Calculated properties

At the DD-PBE0 on r2SCAN+rVV10 geometries level, a (111) superlattice of rock-salt MgO and ZnO (1 and 1 cation planes in turn, stress-free, space group R-3m) (remark: not checked against measurements) shows a calculated band gap of 5.28 eV.
According to HSE06 on r2SCAN+rVV10 geometries, polar orthorhombic (Pca21) ZrO2 with Er on 6.25% of the cation sites and compensating vacancies on 1.56% of the O sites ((001) film at -2% biaxial strain, one quasi-random Zr30Er2O63 cell, uniform polarization reversal with the polar and spacer layers swapping roles) (remark: 4f levels left out) has a calculated band gap (at the transition state) of 5.10 eV.
At the HSE06 on r2SCAN+rVV10 geometries level, KNbO3 with the perovskite structure ((111) epitaxial film at a biaxial misfit strain of -2%, R3m phase) (remark: not checked against measurements) shows a calculated band gap of 3.45 eV.
According to HSE06 on r2SCAN+rVV10 geometries, antipolar orthorhombic (Pbca) Hf0.5Zr0.5O2 with Ge on 3.12% of the cation sites and Ti on 3.12% of the cation sites (stress-free, one quasi-random Hf15Zr15GeTiO64 cell) (remark: not checked against measurements) has a calculated band gap (counting any defect levels) of 4.69 eV.
According to HSE06 on r2SCAN+rVV10 geometries, polar orthorhombic (Pca21) HfO2 with uncompensated vacancies on 1.56% of the O sites ((001) film at 0% biaxial strain, Hf32O63 cell, uniform polarization reversal through the tetragonal structure) has a calculated band gap (at the transition state) of 2.67 eV.
According to HSE06 on r2SCAN+rVV10 geometries, a bilayer of H-MoSTe (S-Mo-Te from the bottom) on H-MoSTe (Te-Mo-S from the bottom) in AbA BaB stacking (bottom-up stacking notation, uppercase anions) (remark: not checked against measurements) has a calculated band gap of 0.83 eV.
According to HSE06 on r2SCAN+rVV10 geometries, calcium-doped Hf0.5Zr0.5O2 in the polar Pca2_1 phase, Ca on 6.25% of cation sites with compensating V_O on 3.12% of O sites ((111) epitaxial film, biaxial strain of +2%, alloy modelled by one Hf15Zr15Ca2O62 SQS, spatially uniform switching where the spacer layers turn polar and the polar layers turn into spacers) has a calculated band gap (at the transition state) of 5.37 eV.
At the optB86b-vdW level, a Janus MoSSe homobilayer with atomic sequence Se-Mo-S-S-Mo-Se and stacking sequence AbA BcB from bottom to top (+2% in-plane biaxial strain, sites labeled bottom to top, uppercase for anions and lowercase for cations) (remark: not checked against measurements) shows a calculated band gap of 0.59 eV.
According to r2SCAN+rVV10, a rock-salt SrO supercell with 2 of its 16 Sr atoms replaced by Ba (one quasi-random cell, stress-free, space group Fmmm) (remark: not checked against measurements) has a calculated band gap of 3.36 eV.
According to HSE06 on r2SCAN+rVV10 geometries, polar orthorhombic (Pca21) ZrO2 with Ti on 12.5% of the cation sites ((001) film at 0% biaxial strain, one quasi-random Zr28Ti4O64 cell, uniform polarization reversal with oxygen crossing the cation planes, through Pbcm) has a calculated band gap (at the transition state) of 4.64 eV.
According to r²SCAN, monoclinic (P21/c) ZrO2 with Si on 3.12% of the cation sites and Sn on 3.12% of the cation sites (stress-free, one quasi-random Zr30SiSnO64 cell) (remark: not checked against measurements) has a calculated band gap (counting any defect levels) of 4.12 eV.
According to HSE06 on r2SCAN+rVV10 geometries, a Janus WSSe homobilayer with atomic sequence S-W-Se-Se-W-S and stacking sequence AbA BcB from bottom to top (compressed along the stacking direction at 8 GPa, stacking written bottom first, anions in caps) (remark: not checked against measurements) has a calculated band gap of 1.55 eV.
According to GGA-PBEsol, In-doped rutile TiO2 with 2 In replacing Ti and 1 O vacancy per 16 formula units (most stable of the configurations tested, unstressed, P1 space group) (remark: not checked against measurements; the rutile cell can't hold a distortion that may lower it) has a calculated band gap of 2.11 eV.
According to r2SCAN+rVV10, Hf0.5Zr0.5O2 (polar orthorhombic, Pca2_1) co-doped with Al on 6.25% and Ti on 3.12% of cation sites, with charge-compensating vacancies on 1.56% of the O sublattice (stress-free, Zr15Hf14Al2TiO63 SQS supercell, one configuration) (remark: not checked against measurements) has a calculated band gap (counting any defect levels) of 3.71 eV.
According to HSE06 on r2SCAN+rVV10 geometries, NaCl-type Zn0.67Mg0.33O with La on 4.17% of cation sites, compensated by 2.08% cation-site vacancies (stress-free, Zn29Mg16La2O48 SQS supercell, one configuration) (remark: this method missed its lab check) has a calculated band gap (counting any defect levels) of 3.55 eV.
According to LDA, neodymium-doped HfO2 in the polar Pca2_1 phase, Nd on 6.25% of cation sites with compensating V_O on 1.56% of O sites ((001)-oriented film at 0% biaxial strain, single Hf30Nd2O63 special quasirandom structure) (remark: not checked against measurements; 4f levels left out) has a calculated band gap (counting any defect levels) of 3.38 eV.
According to HSE06 on r2SCAN+rVV10 geometries, Mg/Nb co-substituted HfO2 (monoclinic, P21/c) with cation fractions of 3.12% and 6.25%, respectively (stress-free, Hf29Nb2MgO64 SQS supercell, one configuration) (remark: not checked against measurements) has a calculated band gap (counting any defect levels) of 4.52 eV.
At the HSE06 on r2SCAN+rVV10 geometries level, Cr-doped rocksalt GaN with 16.7% of the cation sites substituted (stress-free, Ga40Cr8N48 SQS supercell, one configuration) (remark: this method missed its lab check; an electronic state is unsure) shows a calculated band gap (counting any defect levels) of 2.36 eV.
According to HSE06 on r2SCAN+rVV10 geometries, a rock-salt SrO supercell with 8 of its 16 Sr atoms replaced by Ba (one SQS supercell relaxed to zero stress, P1 symmetry) (remark: not checked against measurements) has a calculated band gap of 3.67 eV.
According to HSE, ZrO2 (polar orthorhombic, No. 29) doped with Ga and V on 3.12% and 3.12% of the cation sites respectively (stress-free, Zr30GaVO64 SQS supercell, one configuration) (remark: not checked against measurements) has a calculated band gap (counting any defect levels) of 3.52 eV.
According to HSE06 on r2SCAN+rVV10 geometries, monoclinic (P21/c) Hf0.5Zr0.5O2 with La on 6.25% of the cation sites, Gd on 6.25% of the cation sites and compensating vacancies on 3.12% of the O sites (stress-free, one quasi-random Hf14Zr14La2Gd2O62 cell) (remark: not checked against measurements; 4f levels left out) has a calculated band gap (counting any defect levels) of 4.95 eV.
At the HSE06 on r2SCAN+rVV10 geometries level, wurtzite AlN alloyed with Ga and Lu at 16.7% and 16.7% of the cation sites, respectively (zero pressure, single Al32Ga8Lu8N48 SQS realization, lowest switching path found with all atoms free to move independently, 48 f.u.) shows a calculated band gap (at the transition state) of 3.98 eV.
According to HSE06 on r2SCAN+rVV10 geometries, Hf0.5Zr0.5O2 (Pca2₁) doped with Sn at 6.25% of the cation sublattice (biaxially strained (+2%) (001) film, single Hf15Zr15Sn2O64 SQS, coherent polarization reversal, O-crossing path through Pbcm (cation planes traversed)) has a calculated band gap (at the transition state) of 5.03 eV.
At the HSE06 on r2SCAN+rVV10 geometries level, a (001) superlattice of perovskite SrTiO3 and CaTiO3 (1 and 3 cation planes in turn, stress-free, space group Pmc21) (remark: not checked against measurements) shows a calculated band gap of 3.94 eV.
According to r²SCAN, Be/Zr co-doped zinc-blende GaN (25% Be and 25% Zr, as fractions of cation sites) (stress-free, Ga24Be12Zr12N48 SQS supercell, one configuration) (remark: the same calculation in HSE06 missed its lab check) has a calculated band gap (counting any defect levels) of 2.46 eV.
According to HSE06 on r2SCAN+rVV10 geometries, aluminum and gadolinium co-doped monoclinic HfO2 (P21/c) on 6.25% and 6.25% of cation sites respectively, with 3.12% of O sites vacant for charge compensation (stress-free, Hf28Al2Gd2O62 SQS supercell, one configuration) (remark: not checked against measurements; 4f levels left out) has a calculated band gap (counting any defect levels) of 5.39 eV.
At the HSE06 on r2SCAN+rVV10 geometries level, lanthanum-doped HfO2 in the polar Pca2_1 phase, La on 6.25% of cation sites with compensating V_O on 1.56% of O sites (film orientation (111), biaxial strain +3%, one Hf30La2O63 SQS, switching path: uniform, via tetragonal) (remark: the tetragonal structure is no minimum here, so the path may pass by others) shows a calculated band gap (at the transition state) of 4.90 eV.
At the HSE06 on r2SCAN+rVV10 geometries level, antiferroelectric orthorhombic (Pbca) Hf0.5Zr0.5O2 doped with carbon at 3.12% of the anion sites and compensated by vacancies at 3.12% of the oxygen sites (stress-free, Hf16Zr16C2O60 SQS supercell, one configuration) (remark: not checked against measurements) shows a calculated band gap (counting any defect levels) of 3.28 eV.
According to r²SCAN, polar orthorhombic (Pca21) ZrO2 with uncompensated vacancies on 1.56% of the O sites (clamped to the polar phase's (111) plane at -2% biaxial strain, in its own lowest orientation, Zr32O63 cell) (remark: not checked against measurements) has a calculated band gap (counting any defect levels) of 1.75 eV.
At the LDA level, tetragonal (P42/nmc) Hf0.5Zr0.5O2 with La on 9.38% of the cation sites and P on 9.38% of the cation sites (stress-free, one quasi-random Hf13Zr13La3P3O64 cell) (remark: not checked against measurements; the tetragonal cell is distorted, and is tetragonal only on average) shows a calculated band gap (counting any defect levels) of 3.78 eV.
According to HSE06 on r2SCAN+rVV10 geometries, (Ga, Cl) co-doped rutile TiO2 with 1 Ga replacing Ti and 1 Cl replacing O in 16 formula units (most stable of the configurations tested, unstressed, monoclinic Cm) (remark: not checked against measurements; the rutile cell can't hold a distortion that may lower it) has a calculated band gap of 3.52 eV.
According to HSE06 on r2SCAN+rVV10 geometries, polar orthorhombic (Pca21) HfO2 with Lu on 6.25% of the cation sites and compensating vacancies on 1.56% of the O sites ((111) film at +2% biaxial strain, one quasi-random Hf30Lu2O63 cell, uniform polarization reversal with the polar and spacer layers swapping roles) (remark: another path to the same state is lower) has a calculated band gap (at the transition state) of 5.17 eV.